Computed values

In4S4TeSe in Cm, #8 by r2SCAN+D3(BJ) → mean atomic volume 25 Å³/atom
Sr6LiMgIn4 in C2/m, -1% uniaxial strain along [100] by r2SCAN meta-GGA → mean atomic volume 34 Å³/atom
Ti4O5 in I4/m, #87 by PET-OMAD-S (machine-learned potential) → mean atomic volume 10 Å³/atom
CuGaOSe in P3m1, #156, external pressure of 2.5 GPa by DFT (PBEsol) → mean atomic volume 16 Å³/atom
NbRh2 in I4/mmm by HSE06 hybrid DFT → mean atomic volume 15 Å³/atom
AgNiAl2 in Pmma, #51 by PET-OMat-S (machine-learned potential) → mean atomic volume 15 Å³/atom
ScBN2 in P3m1 by PET-OMat-S (machine-learned potential) → mean atomic volume 10 Å³/atom
Co2Ag3Al3 in P4/mmm, #123, external pressure of 2.5 GPa by r2SCAN+rVV10 (remark: doubtful) → mean atomic volume 14 Å³/atom
Sr2Fe2CP2 in C2/m, #12 by DFT (PBEsol) → mean atomic volume 17 Å³/atom
La4Y2Ge3Se3 in P-1, #2 by PET-OMAD-S (machine-learned potential) → mean atomic volume 27 Å³/atom
LaZnSi2 in P21/m, -0.75% uniaxial strain along [100] by PET-OMat-S (machine-learned potential) → mean atomic volume 20 Å³/atom
Sc3Y2Ga2N7 in R3m, #160, -1.2% (0001) biaxial strain by r2SCAN meta-GGA → mean atomic volume 12 Å³/atom
Zn2Al2N2SO in Pm, #6 by MS1 → mean atomic volume 13 Å³/atom
Hf3Ga3Al2 in Pmmm by DFT (PBEsol) → mean atomic volume 17 Å³/atom
YRu3Si2 in P6/mmm, #191, -1% (10-10) biaxial strain by PET-MAD-S 1.6 (machine-learned potential) → mean atomic volume 16 Å³/atom
ScZr2Au3Al3 in Amm2, #38 by DFT (PBEsol) → mean atomic volume 18 Å³/atom